Calculated properties

[r2SCAN+rVV10] Ti3Cu4Ge2 [P31m], neutral Cu-on-Ti antisite, 27-atom cell: electronic density of states near the Fermi level (within about 0.4 eV) = 0.514 states/eV per atom
[DFT-HSE06] Cs2SrPb2Se4 [C2/m], (100) surface, 8.3 Å film: nearest-neighbor distance averaged over all atoms = 3.011 Å, film thickness measured between the outermost atomic centers = 6.524 Å, closest atom–atom distance = 2.794 Å